Within r2SCAN, Cs2NaNbSe4 (I-42m) is found to have a formation energy of -1.30 eV per atom.

AlAsGa6Sb6 (Imm2) was studied in LDA (remark: doubtful: it includes the strain energy of another functional's geometry), where its formation energy equals -0.15 eV per atom.

PdTi (P4/mmm) was studied in RPA@PBEsol (remark: doubtful: it includes the strain energy of another functional's geometry), where its formation energy equals -0.52 eV per atom.

Within HSE06, LiScTe2 (P3m1) is found to have a formation energy of -1.37 eV per atom.

AlIn5Sb6 (Pmm2) was studied in r2SCAN, where its formation energy equals -0.24 eV per atom.

Within r2SCAN, RuTi2W (Fm-3m) is found to have a formation energy of -0.29 eV per atom.

RuCu5 (R32) was studied in r²SCAN+SOC, where its formation energy equals 0.21 eV per atom.

Lu3Bi2SbO6 (C2/m) was studied in PBEsol, where its formation energy equals -2.40 eV per atom.

Within PET-OMat-S (machine-learned potential), Bi3Cs2K2Mg4Sb (I4mm) is found to have a formation energy of -0.49 eV per atom.

WMoIrNi (Pmmm) was studied in SevenNet-l3i5 (machine-learned potential), where its formation energy equals -0.17 eV per atom.

CuAlS2 (copper aluminium disulphide) (P3m1) was studied in PET-OMat-S+D3(BJ) (machine-learned potential), where its formation energy equals -0.80 eV per atom.

Ga2In3Sb5 (R3m) was studied in HSE06 (remark: doubtful: it includes the strain energy of another functional's geometry), where its formation energy equals -0.21 eV per atom.

Br4Cs2I2Te (C2/m) was studied in SCAN (remark: doubtful: it includes the strain energy of another functional's geometry), where its formation energy equals -1.29 eV per atom.

Within PET-OMat-S (machine-learned potential), Ge2Hf2NiPt (P-4m2) is found to have a formation energy of -0.84 eV per atom.

Ga2Al3N5 (Imm2) was studied in PBEsol+D3 (remark: doubtful: it includes the strain energy of another functional's geometry), where its formation energy equals -1.33 eV per atom.

K2S4SiZn (I-4) was studied in mBEEF, where its formation energy equals -1.17 eV per atom.